Computed values

Ag3AuLa2 in Pmm2, No. 25 by r²SCAN → formation energy -0.5 eV atom⁻¹